1. ScRh2PtB (P4/mmm): DFT (PBEsol) (remark: without LO-TO splitting) maximum zone-center phonon frequency (no LO-TO splitting) 637 1/cm
2. chalcopyrite BCuS2: DFT (r2SCAN) average volume per atom 14.1 Å³ per atom
3. Ni5Ta (P-62m, #189), -1.5% uniaxial strain along [0001]: EAM (force field) energy relative to the unstrained structure 1.818 meV atom⁻¹, uniaxial normal stress (compression negative) -3.260 GPa
4. In2NaSbTe2 (I-4m2, #119): DFT (PBEsol) heat of formation -0.35 eV/atom